Simulation summary

Within PBEsol, tetragonal Ba2ScGaO4F2 (I4/mmm) is found to have an enthalpy of mixing ΔH_mix from the P4/mmm end members BaGaO2F and BaScO2F of -25.50 meV atom⁻¹.